Computed values

* L12 VPt3: GAM min. optical phonon freq. at Γ (imag. as negative) 127.5 1/cm
* ZrVSn [I4/mmm, no. 139]: HSEsol+SOC min. optical phonon freq. at Γ (imag. as negative) 97.97 1/cm